Simulation summary

Calculations on Y_Ge-N_O in α-quartz germania (space group P3₁21, trigonal) (charge +1, spin 1/2, about C1 symmetry, nucleus: Ge with 4 O at 1.70 to 1.84 Å, 2.73 Å from the atom with the most spin) with PBEsol on HSE06 geometries (remark: a lower, rearranged state exists) yield a ⁷³Ge NQCC (eQV_zz/h) of -33.5 MHz and an integrated spin magnetization in the atom's Voronoi volume of 0.003 electrons.